Crystal, System, Functional, Δz of Ge from the topmost clean-surface atoms (positive outward) [angstrom], Shift of Ge from its lattice site [angstrom], Shortest d(Ge–Si) [angstrom], Shortest d(Ge–Ti) [angstrom], Partial charge on Ge from Bader analysis [e], Maximal displacement magnitude among host atoms [angstrom]
one germanium atom incorporated on the silicon sublattice of TiSi at 0.7 Å below the Si/Ti-terminated (210) face, axes b < c < a, rev-vdW-DF2, -0.50, 0.17, 2.42, 2.52, -1.02, 0.05